Simulation summary

indium (space group I4/mmm, tetragonal) (body-centred tetragonal structure, in tension along [110], other stresses relaxed) was studied in r2SCAN (remark: in r2SCAN the structure is unstable, or nearly so, even before it's strained), where its bond length d of the most stretched In–In pair at a tensile strain of 0% equals 3.227 Å, its bond length d of the most stretched In–In pair at a tensile strain of 1% equals 3.241 Å, its bond length d of the most stretched In–In pair at a tensile strain of 1.75% equals 3.256 Å, its bond length d of the most stretched In–In pair at a tensile strain of 2.1% equals 3.262 Å and its bond length d of the most stretched In–In pair at a tensile strain of 2.5% equals 3.270 Å.